DFT results

PET-MAD-S 1.6 (machine-learned potential) gives the (100) facet of ordered Mg0.2Hg0.8Se0.2Te0.8 [Imm2] (thickness t = 6.8 Å) a surface formation energy of 0.25 J/m^2.

N12 gives the (0001) surface of Pd3AuSn2Sb6 [R-3] (11.3 Å film) (remark: doubtful: it includes the strain energy of another functional's geometry) a surface formation energy of 0.47 J/m^2.